DFT results

* a-InGaZnO4 (cooling rate 270 K/ps), O atom (bonded to 1 In, 1 Ga and 1 Zn; 2.74 Å from the defect) at an O vacancy holding one H (charge -1; as H on metal; the missing O was bonded to 2 In and 1 Ga; nearest metals In at 1.8 Å, Ga at 2.1 Å, In at 2.4 Å, In at 3.5 Å and Ga at 3.5 Å): r2SCAN meta-GGA (remark: such values missed their lab check; a learned potential made the glass; it may ionize in a larger cell; metals trap two of the electrons, and in HSE06 such forms are almost never as stable as charge +1) quadrupole coupling C_Q of ¹⁷O 5.46 MHz, field-gradient asymmetry η 0.40